Q: What does DFT (r2SCAN) give for GeRh₂Sc (Cmcm)?
A: The atomic volume is 15.5 Å³/atom.

Task: estimate the DFT (r2SCAN) result for HfLaN₃Nb (P2₁/m).
Answer: average QTAIM atomic volume of La 17.7 Å3, average QTAIM atomic volume of Hf 11.6 Å3, average QTAIM atomic volume of Nb 13.1 Å3 and average QTAIM atomic volume of N 12.4 Å3

Task: estimate the r2SCAN + spin-orbit coupling result for Ca₂H₈Hf (Imm2).
Answer: spin-splitting energy ΔE (VB) 35 meV, conduction-band spin splitting 18 meV and conduction band spin splitting parameter αc 0.25 eV Å

Q: What does DFT (r2SCAN) give for AsSSc₃ (Pnma)?
A: The Sc 3d partial density of states at the Fermi level per eV per Sc atom is 0.90, the As 4s partial density of states at the Fermi level per eV per As atom is 0.004, the As 4p partial density of states at the Fermi level per eV per As atom is 0.052 and the S 3p partial density of states at the Fermi level per eV per S atom is 0.053.

Q: What does r2SCAN+U give for Ni₂O₈PtU (Cmmm)?
A: The per-atom electron population of the occupied U(5f) states is 2.5, the uranium 5f band centre (filled states only, Fermi level at zero) is -2.50 eV, the per-atom electron population of the occupied O(2p) states is 4.7 and the oxygen 2p band centre (filled states only, Fermi level at zero) is -3.34 eV.

Q: What does DFT (r2SCAN) give for V4Pt5Au (P4/mmm)?
A: The bandgap calculated with spin–orbit coupling (SOC) is 0.00 eV.

Q: What does r2SCAN+rVV10 give for CsRbSb₂Sn₂ (P3m1)?
A: The ΔE(VB1–VB2) is 0.71 eV.

Task: estimate the DFT (r2SCAN) result for GaLaRh₂Sn (P4/nmm).
Answer: ε2 at 0.5 eV excluding the intraband (Drude) term 65, ε2 at 0.75 eV excluding the intraband (Drude) term 46, ε2 at 1 eV excluding the intraband (Drude) term 30, ε2 at 1.25 eV excluding the intraband (Drude) term 23, ε2 at 1.5 eV excluding the intraband (Drude) term 15 and ε2 at 2 eV excluding the intraband (Drude) term 19

Task: estimate the DFT (r2SCAN) result for LiNaO₃Pu (P2₁/m).
Answer: saturation magnetization 0.59 T

Task: estimate the r2SCAN+rVV10 shifted to the HSE06 gap result for C₁₈H₁₁BF₂N₂O₂ (P2₁).
Answer: n (λ = 589 nm, E at 24° to a) 1.62, nb(589 nm) 2.78 and n at 589 nm along the indicatrix axis 28° from the crystallographic c axis 2.81

Q: What does DFT (r2SCAN) give for KAsH (C2/m)?
A: The average QTAIM atomic volume of K is 22.4 Å3, the average QTAIM atomic volume of As is 37.3 Å3 and the average QTAIM atomic volume of H is 10.3 Å3.

Task: estimate the r2SCAN+rVV10 result for Ba6As2NS (P21/c).
Answer: ħω_p 0.86 eV, root-mean-square Fermi velocity 1.92 ×10⁵ m/s, electrical resistivity times electron MFP 137 ×10⁻¹⁶ Ω m², minimum plasma frequency 0.74 eV, maximum plasma frequency 1.04 eV and resistivity–mean free path product along the best axis 98.8 ×10⁻¹⁶ Ω m²

Q: What does DFT (r2SCAN) give for K2NiF4-type F₄MgRb₂?
A: The magnitude of the Mg quadrupole coupling constant is 3.76 MHz and the maximum magnesium nuclear quadrupole resonance (NQR) frequency is 1.13 MHz.

Task: estimate the hybrid DFT (HSE06) result for Sr5Cr3O12F (P63).
Answer: computed min. direct gap 2.37 eV

Q: What does DFT (r2SCAN) give for RuSc₆Zn₃ (P2₁/m)?
A: The ħω_p is 1.31 eV, the root-mean-square Fermi velocity is 1.88 ×10⁵ m/s, the electrical resistivity times electron MFP is 58.0 ×10⁻¹⁶ Ω m², the minimum plasma frequency is 1.01 eV, the maximum plasma frequency is 1.49 eV and the resistivity–mean free path product along the best axis is 46.5 ×10⁻¹⁶ Ω m².

Task: estimate the DFT (r2SCAN) result for Y2MgIn3 (Fmmm).
Answer: ΔHf -0.53 eV per atom

Q: What does r2SCAN+U give for manganese(II) tungstate (P2₁/c)?
A: The electron density-of-states effective mass is 0.95 mₑ, the effective density of states for electrons at T = 300 K is 2.3e+19 cm^-3, the energy difference from the first conduction band to the next with the same spin is 0.00 eV, the hole mass is 3.6 mₑ, the mdh* is 6.2 mₑ and the effective valence band density of states (300 K) is 3.9e+20 cm^-3.

Q: What does DFT (r2SCAN) give for K3Np2TiS6 (C2/m)?
A: The saturation magnetization is 0.34 T.

Q: What does hybrid DFT (HSE06) give for K₆O₄Sr (P6₃mc)?
A: The computed min. direct gap is 3.35 eV and the bandgap calculated with spin–orbit coupling (SOC) is 3.34 eV.

Task: estimate the DFT (r2SCAN) result for Ni2AlSi (P63/mmc).
Answer: Ni 3d partial density of states at the Fermi level per eV per Ni atom 0.26, Al 3p partial density of states at the Fermi level per eV per Al atom 0.14 and Si 3p partial density of states at the Fermi level per eV per Si atom 0.23

Task: estimate the DFT (r2SCAN) result for AgAu₃Zn₄ (R3̄m).
Answer: C_abs/V of a small sphere in water (400–700 nm) 18 μm²/μm³ and C_abs/V of a small sphere in water (700–1350 nm) 1.1 μm²/μm³

Task: estimate the DFT (r2SCAN) result for AsPdY (P6₃mc).
Answer: real part ε1 of the complex permittivity for 633 nm light 10 and imaginary permittivity ε″ at 633 nm 29

Task: estimate the r2SCAN+rVV10 result for CsPtS₂ (Cmcm).
Answer: atomic volume 35.6 Å³/atom

Task: estimate the r2SCAN+rVV10 result for C27H33N3O5 (P1).
Answer: me* at 5° from b 1.2 mₑ and electron effective mass at 12° from the a axis 17 mₑ

Q: What does DFT (r2SCAN) give for KMoO₅Sb (P2₁/c)?
A: The hole mass along the b-axis is 7.0 mₑ, the hole effective mass at 4° from [101̄] is 11 mₑ and the hole effective mass at 23° from [101] is 14 mₑ.

Q: What does DFT (r2SCAN) give for Ba₂Ga₅Ge₃ (Ibam)?
A: The ħω_p is 4.38 eV, the root-mean-square Fermi velocity is 7.61 ×10⁵ m/s, the electrical resistivity times electron MFP is 21.0 ×10⁻¹⁶ Ω m², the minimum plasma frequency is 1.83 eV, the maximum plasma frequency is 5.30 eV and the resistivity–mean free path product along the best axis is 14.2 ×10⁻¹⁶ Ω m².

Q: What does DFT (r2SCAN) give for Li7N2I (R3m)?
A: The per-atom electron population of the occupied N(2p) states is 5.0, the normalized first moment of the occupied N 2p projected density of states about the VBM is -0.66 eV, the per-atom electron population of the occupied I(5p) states is 5.6 and the normalized first moment of the occupied I 5p projected density of states about the VBM is -3.66 eV.

Q: What does DFT (r2SCAN) give for OSc₃Zn (P6₃/m)?
A: The Sc 3d partial density of states at the Fermi level per eV per Sc atom is 0.44, the Zn 3d partial density of states at the Fermi level per eV per Zn atom is 0.014 and the O 2p partial density of states at the Fermi level per eV per O atom is 0.015.

Task: estimate the r2SCAN+rVV10 result for Au₂Bi₂NaRb₃ (Pm).
Answer: conduction-band effective mass along b 0.19 mₑ, effective electron mass at 15° to the ab-plane normal 0.38 mₑ and electron effective mass at 15° from the a axis 0.55 mₑ

Q: What does r2SCAN+rVV10 give for LaCuTeS (R-3m)?
A: The me* (∥ ab) is 0.22 mₑ and the electron mass parallel to the c-axis is 2.1 mₑ.

Task: estimate the DFT (r2SCAN) result for Ga₃IrSr (I4mm).
Answer: average QTAIM atomic volume of Sr 18.3 Å3, average QTAIM atomic volume of Ir 26.9 Å3 and average QTAIM atomic volume of Ga 18.8 Å3

Task: estimate the r2SCAN+rVV10 result for BaSSeSr (R3m).
Answer: E_above_hull 29 meV per atom, atomization energy per atom 4.90 eV per atom and ρ 4.43 g cm⁻³